Computed values

Calculations on VNbO<sub>4</sub> (Cmm2, #35) with r²SCAN+U yield an electron density-of-states effective mass of 1.4 mₑ, an effective conduction band density of states (300 K) of 4e+19 per cm³, a spacing of the two lowest conduction bands in the spin channel of the CBM of 0.30 eV, a valence-band hole effective mass of 3.2 mₑ, a m*<sub>DOS</sub>,h of 3.1 mₑ and an effective density of states in the valence band at 300 K of 1.4e+20 per cm³. With r2SCAN, we obtain for Be<sub>2</sub>SrAsP (I4mm, #107) an enthalpy of formation of -0.78 eV/atom.